First-principles data

Crystal	Symmetry	System	Theory	Calculated Eg^dir [eV]
CdS3Te2Zn4	Imm2	(010)-oriented surface, slab thickness = 6.1 Å	HSE06	1.704